- a 4-layer stack of WSe2 in AbA BcB CbC AcA stacking, sites lettered from the bottom, anions in capitals: r²SCAN+rVV10 (remark: not checked against measurements) projected weight of the lowest-energy conduction band state on layer 1 from the bottom 16 %, projected weight of the lowest-energy conduction band state on layer 2 from the bottom 34 %, projected weight of the lowest-energy conduction band state on layer 3 from the bottom 34 %, projected weight of the lowest-energy conduction band state on layer 4 from the bottom 16 %
- MoS₂ with 4 layers in the bottom-to-top sequence AbA, CaC, AcA, CbC, stacking sequence read from the bottom up, capital letters denote anions: HSE06 on r²SCAN+rVV10 geometries (remark: not checked against measurements) projected weight of the lowest-energy conduction band state on layer 1 from the bottom 0.00 %, projected weight of the lowest-energy conduction band state on layer 2 from the bottom 50 %, projected weight of the lowest-energy conduction band state on layer 3 from the bottom 50 %, projected weight of the lowest-energy conduction band state on layer 4 from the bottom 0.00 %